Calculated properties

Formula  Symmetry  Case  Method  ¹¹⁵In nuclear quadrupole coupling constant [MHz]  Quadrupole asymmetry parameter  Voronoi spin population of the atom [electrons]  s-projected spin magnetization within the atom's PAW sphere [electrons]  d contribution to the site's PAW-sphere spin magnetisation [electrons]
bixbyite In$_2$O$_3$  Ia-3, #206  Hg replacing In, charge 0, spin 1/2, on the In site with 6 O at a mean 2.19 Å, about C2 symmetry, nucleus: In with 6 O at 2.13 to 2.23 Å, 2.21 Å from the atom with the most spin, mean of 2 alike  HSE06  119  0.71  -0.001  -0.002  0.001